According to r²SCAN, Zn8In (I4/mmm) has an average volume of zinc atoms by Bader partitioning of 15.1 Å3 and an average volume of indium atoms by Bader partitioning of 20.0 Å3.
At the r2SCAN+U level, CrLi4SbO6 (C2) shows a splitting between the top valence band and the next same-spin band of 0.04 eV.
At the r²SCAN level, FeMn (C2/m) shows an average volume of manganese atoms by Bader partitioning of 12.6 Å3 and an average volume of iron atoms by Bader partitioning of 13.4 Å3.
According to r2SCAN+rVV10, B5H11 (P21/c) has a formation energy per atom of -0.04 eV atom⁻¹.
According to r²SCAN, Cu3Ca4Ge (Pmm2) has a Cu–Cu nearest-neighbor distance of 2.41 angstrom, a d_NN(Cu–Ge) of 2.41 angstrom, a d_NN(Ca–Cu) of 2.96 angstrom and a d_NN(Ca–Ge) of 3.00 angstrom.
At the r²SCAN level, Zr5CN4 (R-3m) shows an average Bader charge of Zr of 2.00 e, an average Bader charge of C of -2.16 e and an average Bader charge of N of -1.96 e.
At the r2SCAN+rVV10 level, C16H13FO2S (P-1) shows an average volume of carbon atoms by Bader partitioning of 10.3 Å3, an average volume of hydrogen atoms by Bader partitioning of 6.4 Å3, an average volume of oxygen atoms by Bader partitioning of 15.7 Å3, an average volume of sulfur atoms by Bader partitioning of 15.5 Å3 and an average volume of fluorine atoms by Bader partitioning of 16.8 Å3.
At the r2SCAN+U shifted to the HSE06 gap level, Cs3NiF7 (P4/mbm) shows a n_∞ of 1.63, a high-frequency dielectric constant of 2.64, a refractive index n (λ = 589 nm) of 1.66, a Δn(λ → ∞) of 0.003, a birefringence at 589 nm of 0.004 and an Abbe's number of 25.
At the r²SCAN level, Y3RuPt2 (P4/mmm) shows a DOS at the Fermi level of 0.41 per eV per atom.
At the HSE level, MoRb2S3 (P-1) shows a calculated lowest direct bandgap of 1.46 eV.
According to r²SCAN, Mo2AlBi3O12 (C2/c) has a single-crystal elastic constant C44 of 41.5 GPa, a single-crystal elastic constant C55 of 32.3 GPa, a single-crystal elastic constant C66 of 37.2 GPa, a single-crystal elastic constant C15 of -16.0 GPa, a single-crystal elastic constant C25 of 1.8 GPa and a single-crystal elastic constant C35 of 10.5 GPa.
At the r²SCAN level, SnCuDy3Se7 (P6_3) shows a d_NN(Cu–Se) of 2.33 angstrom, a d_NN(Sn–Se) of 2.53 angstrom and a d_NN(Dy–Se) of 2.84 angstrom.
According to r²SCAN, Ag3Y3Ge2Si (P-62m) has a shear modulus μ of 58.8 GPa, a Young's modulus of 145 GPa, a Poisson coefficient of 0.24, a mass per unit volume of 6.91 g/cc, a bulk modulus under hydrostatic loading of 92.4 GPa and a universal anisotropy of 0.07.
At the r2SCAN+rVV10 level, CrNiCs2S4 (Fddd) shows an effective density of states for holes at T = 300 K of 2.4e+20 cm⁻³, a splitting between the top valence band and the next same-spin band of 0.00 eV and a separation of the valence-band edges of the two spin channels of 0.14 eV.
At the r2SCAN+rVV10 level, GaSr2SbTe5 (Cmc2_1) shows a m_e* along a of 0.12 m0, an electron effective mass m_e* along the c direction of 0.23 m0 and a m_e*[010] of 0.42 m0.
At the r²SCAN level, SnSc2LiO (P4/mmm) shows a Sc 3d electron count per atom (filled states) of 1.8, an occupied Sc 3d band centre relative to E_F of -2.85 eV, a Sn 5s electron count per atom (filled states) of 1.4, an occupied Sn 5s band centre relative to E_F of -8.34 eV, a Sn 5p electron count per atom (filled states) of 3.6 and an occupied Sn 5p band centre relative to E_F of -2.80 eV.
At the r²SCAN level, silver(I) tellurate (Pbam) shows a bulk modulus K of 101 GPa.
According to HSE, Li2NpSnCl8 (P-1) has a calculated lowest direct bandgap of 2.23 eV.
At the r²SCAN level, Y2Rh3Zn (R-3m) shows a calculated band gap of 0.00 eV.
According to r²SCAN, YCo5P3 (Pnma) has a bulk modulus K of 197 GPa.
According to r²SCAN, AlGaGe (F-43m) has a reflectance at 450 nm of 88 %, a reflectance at 550 nm of 89 %, a reflectance at 633 nm of 88 % and a reflectance at 650 nm of 87 %.
According to r2SCAN+rVV10, SbF3 (Ama2) has an average volume of antimony atoms by Bader partitioning of 17.9 Å3 and an average volume of fluorine atoms by Bader partitioning of 14.7 Å3.
At the r2SCAN+rVV10 level, BiY6Sb3Te2 (C2/m) (remark: metallic, and in good metals electrons carry most of the heat) shows a bulk modulus divided by modulus of rigidity of 1.64, a v_l of 4.32 km s⁻¹, a transverse speed of sound of 2.51 km s⁻¹, a Debye sound velocity v_D of 2.78 km s⁻¹, a Debye temp. of 267 K and a minimum lattice thermal conductivity κ_min of 0.54 W/mK.
According to r²SCAN, Ba3AlSb2O9 (P-3m1) has a density of states at the Fermi level with spin-orbit coupling of 0.06 per eV per atom.